Compound, Symmetry, System, experiment, Method, Remark, γ_surf [J/m2]
hcp Zn, -, "(0001) face, 20.9 Å thick", "surface energy 0.575 J/m² (hcp, single crystal, (0001) face, cleavage)", DFT (PBE), doubtful: it includes the strain energy of another functional's geometry, 0.17
MnZn, "Pm-3m, cubic", "(1 1 0) face, 8.5 Å thick", -, DFT-LDA, not the ground state, 2.60
LiMg2Sn, "Cm, monoclinic", "(0 1 0) face, 5.0 Å thick", -, DFT (PBEsol), doubtful: it includes the strain energy of another functional's geometry, 0.72
Fe2CoNi, "Pmmm, orthorhombic", "(1 1 0) face, 6.1 Å thick", -, DFT (PBEsol), -, 2.51
InGaS3, "R3c, rhombohedral", "(11-20) face, 9.5 Å thick", -, r2SCAN meta-GGA, -, 0.38
CoAl, R-3m, "(10-10) surface, 5.4 Å film", -, DFT (PBEsol), -, 1.96
Ag, "R-3m, rhombohedral", "(11-20) face, 7.1 Å thick", Ag (Fm-3m): mean surface energy 1.14 J/m² (crystal-vapor), PET-OMAD-S (machine-learned potential), -, 1.23
HfO2, "P4_2/nmc, tetragonal", "(1 0 0) face, 5.3 Å thick", -, SevenNet-0 (machine-learned potential), -, 1.60
L12 ScIn3, -, "(1 1 1) face, 7.7 Å thick", -, DFT-LDA, doubtful: it includes the strain energy of another functional's geometry, 0.88
KRbAu2, "Fm-3m, cubic", "(1 1 0) face, 14.5 Å thick", -, PBE+D3, -, 0.45
Al, Fm-3m, "(110) surface, 12.8 Å film", Al (Fm-3m): mean surface energy 1.14 J/m² (in ultra high vacuum or helium), PET-OMat-S (machine-learned potential), -, 0.92
alpha-V2O5, "Pmmn, orthorhombic", "(0 1 0) face, 11.7 Å thick", -, r2SCAN meta-GGA, -, 0.77